With HISS, we obtain for Cl at an interstitial site in amorphous In-Zn oxide (In:Zn = 1:5 at. ratio) (mean over sites) (remark: a learned potential made the glass; not checked against measurements; a lower hop is often missed; one hop doesn't show how mobile it is) a lowest single-hop migration barrier of Cl, charge -1 of 1.55 eV. Calculations on the reaction N-H* + Pt(MeCp)Me3 → N-Pt(MeCp)Me2* + CH4 (first ligand exchange) on β-Si3N4(0001) with NH2 at 6.0 × 10¹⁴ cm⁻² and NH at 6.0 × 10¹⁴ cm⁻² (1.50 nm² cell) with rev-vdW-DF2//r2SCAN+rVV10 (remark: r2SCAN+rVV10 missed its lab check on barriers) yield a barrier height ΔE‡ referenced to the adsorbed reactant state of 2.04 eV, a ΔETS (vs. separated reactants) of 1.48 eV, a reverse barrier from the adsorbed products of 1.25 eV and an effective activation barrier E_eff (maximum height of any state above any preceding state, desorption included) of 2.04 eV.